Calculated properties

r2SCAN on HSE06 geometries gives a B–B defect pair (BSi–BC) in 3C-SiC (F-43m) (3C polytype, charge +1, spin 1/2, about Cs symmetry, nucleus: C with 4 Si at 1.88 to 1.91 Å, 2.96 Å from the atom with the most spin, mean of 2 alike) (remark: probably depends on the cell's size) a net spin within the atom's Voronoi cell of 0.033 electrons. PBEsol on HSE06 geometries predicts that Os on Hf's site in monoclinic HfO2 (P21/c) (charge 0, spin 1, about C1 symmetry, nucleus: Hf with 7 O at 2.04 to 2.22 Å, 3.17 Å from the atom with the most spin) has a net spin within the atom's Voronoi cell of 0.004 electrons.